Computed values

Q: What does PBEsol ΔSCF on r2SCAN+rVV10 geometries give for a C atom (in C4H10InO3; bonded to 2 H, C and In) of the adsorbed product of the step O-InEt2* + O3 → O-InEt(OOOEt)* (earlier: InEt3 binds at O-H and loses Et as C2H6) on α-cristobalite SiO2(101) with 4.9 single silanols per nm² (coverage 0.61 per nm²) (remark: its lab check passed, but had no case like this; the product may have lower forms)?
A: The C 1s core ionization energy (relative to the vacuum level of the surface with no adsorbate, calibrated using one experimental peak) is 290.07 eV.

Q: What does harmonic transition-state theory on optB88-vdW//rev-vdW-DF2 give for the reaction Rh(C2H4)2(Cp)* → Rh(C2H4)2* + (Cp)* on Rh(100) (remark: the same calculation in rev-vdW-DF2 missed its lab check on barriers; an adsorbate's ring lies on the surface, and has nearly left its metal; the barrier may be too low, as DFT didn't follow the whole path)?
A: The log10 kf(200 °C) in s⁻¹ is 11.4, the log10 kf(300 °C) in s⁻¹ is 11.6 and the log10 kf(400 °C) in s⁻¹ is 11.8.

Task: estimate the DD-PBE0 result for F on O's site in amorphous In-Ga oxide (In:Ga = 1:5) (at an O site originally bonded to Ga at 1.82 Å, Ga at 1.85 Å, In at 2.13 Å) (remark: a learned potential made the glass; not checked against measurements; one site in one model).
Answer: Fermi level, counted upwards from the conduction band minimum, at which the ion takes two electrons and parts into a neutral O vacancy and a distant ion (charge +1) -0.26 eV

Q: What does r2SCAN with half a core hole give for an O atom (neighbours Ga at 1.93 Å (which has 4 O), In at 2.04 Å (4 O), In at 2.20 Å (5 O), In at 2.50 Å (5 O); 2.03 Å from the defect) at an O vacancy (charge +2; the missing O was bonded to 1 In, 1 Ga and 1 Zn; nearest metals Ga at 2.1 Å, Zn at 2.1 Å, In at 2.2 Å, Ga at 3.1 Å and Ga at 3.3 Å) in amorphous mixed oxide of indium, gallium and zinc in the atomic proportions 3:2:1 (remark: such values missed their lab check; a learned potential made the glass)?
A: The O K-edge absorption onset shift relative to the same atom without the defect is 0.53 eV and the defect-induced shift of the same atom's O K-edge absorption centroid is 0.28 eV.

Task: estimate the HSE06 ΔSCF on r2SCAN+rVV10 geometries result for a Ti atom (bonded to 4 Cl, and to O of the surface) of intact adsorbed TiCl4 on fluorinated monoclinic HfO2(001), with 7.6 bridging F per nm² (coverage 0.95 per nm²) (remark: its lab check passed, but had no case like this; one of several forms of this termination; the surface is metastable, as it has a lower form; its calibration, in a metal, may not carry over; less sure, as electrons probably drifted into a level that the hole pulls down; less sure for a transition metal in a compound).
Answer: Ti 2p3/2 core ionization energy (relative to the vacuum level of the surface with no adsorbate, calibrated using one experimental peak) 464.13 eV

Q: What does rev-vdW-DF2 give for an ordered monolayer of the alcohol C10H5F17O (R-OH → RO* + H*, R = 1H,1H,2H,2H-perfluorodecyl, H* on a surface anion) on bare tetragonal SrTiO3(001), TiO2-ended (2.2 molecules per nm², 2 per cell) (remark: this kind of calculation missed its lab check; such changes were mostly too negative)?
A: The ΔΦ (vacuum level shift, no band bending) is 0.07 eV.

Task: estimate the r2SCAN result for a Zn atom (bonded to 3 O; to 4 O without the defect; 1.78 Å from the defect) at an O vacancy (charge 0; the missing O was bonded to 1 Ga and 2 Zn; nearest metals Ga at 1.5 Å, Zn at 1.5 Å, Zn at 1.8 Å, Ga at 3.1 Å and Zn at 3.2 Å) in amorphous ternary oxide containing gallium and zinc in a mole ratio of 1 to 5 (remark: not checked against measurements; a learned potential made the glass; with the core hole its sign may differ).
Answer: initial-state ΔBE(Zn 1s) vs. the Zn mean in the defect-free film 0.68 eV and initial-state Zn 1s core-level binding energy shift relative to the same atom in the defect-free structure 1.00 eV

Q: What does LDA give for zinc blende AlN with Li on 8.33% of the cation sites and P on 8.33% of the cation sites (stress-free, one quasi-random Al40Li4P4N48 cell) (remark: not checked against measurements)?
A: The total energy relative to the wurtzite structure is -36.9 meV per formula unit.